{"compound": "AlB2-type HoB2", "method": "DFT (r2SCAN)", "interband part of Im ε(ω) at a photon energy of 3 eV": 6.0, "interband part of Im ε(ω) at a photon energy of 5 eV": 8.6}